According to GGA-PBEsol, NiAs-type TiAs (space group P63/mmc) has a volume of 17 A^3/atom.